Simulation summary

Task: estimate the HSE06 result for a zinc-for-manganese substitution in MnAl (manganese aluminum) in Pm-3m, no. 221 (1 in 16).
Answer: energy of substitution 0.5 eV

Task: estimate the r2SCAN+D3(BJ) result for a sulfur-for-selenium substitution (site 3 of 4) in AsSe₂ in C2/m, no. 12 (1 in 24).
Answer: energy of substitution 0.0 eV

Task: estimate the LDA result for Br substituting for O (2-fold site) in AgAlO2 in Pna21 (1 in 16) (remark: doubtful: it includes the strain energy of another functional's geometry).
Answer: energy of substitution 3.5 eV

Q: What does PET-OMAD-S (machine-learned potential) give for Bi substituting for Sb (9-fold site) in BaPd6Sb4 in P-6m2 (1 in 12)?
A: The energy of substitution is 0.7 eV.

Q: What does PBEsol give for an arsenic-for-sulfur substitution (site 4 of 4) in AgS₂ in Cc, no. 9 (1 in 24)?
A: The energy of substitution is 1.0 eV.

Q: What does r2SCAN+D3(BJ) give for a phosphorus-for-germanium substitution in rutile germanium oxide in P4₂/mnm, no. 136 (1 in 16)?
A: The energy of substitution is 1.9 eV.

Task: estimate the HSE06 result for a silver-for-gold substitution (site 2 of 3) in YPd₄Au₃ in Pmma, no. 51 (1 in 12) (remark: doubtful: it includes the strain energy of another functional's geometry).
Answer: energy of substitution 0.3 eV

Task: estimate the PBEsol result for a niobium-for-tin substitution in Cu₂ZnSnS₄ (copper zinc tin sulfide) in Pmn2₁, no. 31 (1 in 4).
Answer: energy of substitution -0.5 eV

Q: What does PET-OMat-S (machine-learned potential) give for a tellurium-for-tantalum substitution in M-type lutetium tantalate (1 in 4)?
A: The energy of substitution is 7.5 eV.

Q: What does r2SCAN give for a cobalt-for-rhodium substitution in Y₂Ir₃Rh in R-3m, no. 166 (1 in 4)?
A: The energy of substitution is 0.9 eV.

Q: What does r2SCAN give for an iron-for-platinum substitution (next to 5 Se and 1 Te) in Ti₂Pt₂Se₇Te in Pm, no. 6 (1 in 4) (remark: doubtful: it includes the strain energy of another functional's geometry)?
A: The energy of substitution is 0.8 eV.

Q: What does HSE06 give for a gallium-for-cadmium substitution in Mg₂CdZnS₄ in I-42m, no. 121 (1 in 4) (remark: doubtful: it includes the strain energy of another functional's geometry)?
A: The energy of substitution is 1.5 eV.

Q: What does HSE06+D3(BJ) give for an arsenic-for-selenium substitution (site 6 of 6) in Hf₄SSe₆Te in P3m1, no. 156 (1 in 24) (remark: doubtful: it includes the strain energy of another functional's geometry)?
A: The energy of substitution is 2.2 eV.

Q: What does PBEsol give for S substituting for O in SrIn2O4 in Fd-3m (1 in 16)?
A: The energy of substitution is 2.0 eV.

Task: estimate the BEEF-vdW result for a manganese-for-magnesium substitution in MgZr₆Al in P4/mmm, no. 123 (1 in 4).
Answer: energy of substitution 0.4 eV

Task: estimate the PBEsol result for a rhodium-for-titanium substitution (3-fold site) in Ti₈C₅ in R-3m, no. 166 (1 in 16).
Answer: energy of substitution 1.0 eV